Calculated properties

formula & symmetry & method & volume per atom [A^3/atom] \\
\hline
ReK$_{2}$I$_{2}$Br$_{4}$ & C2/m, no. 12 & r²SCAN+rVV10 & 33 \\
MgAg$_{5}$S$_{4}$ & Immm, no. 71 & r2SCAN meta-GGA & 19 \\
YNi2Al & Pmma & r2SCAN meta-GGA & 16 \\
PtZr6Cl15 & Im-3m & r²SCAN+rVV10 & 25 \\
Tl4TeO5 & P-1 & r2SCAN meta-GGA & 19 \\
Cs$_{3}$HBr$_{2}$ & P$\bar{3}$m1, no. 164 & r²SCAN+rVV10 & 42 \\
Ru$_{2}$Rb$_{3}$Cl$_{9}$ & P6$_{3}$/mmc, no. 194 & r²SCAN+rVV10 & 25 \\
Ga$_{2}$NiFe & P4/mmm, no. 123 & r2SCAN meta-GGA & 12 \\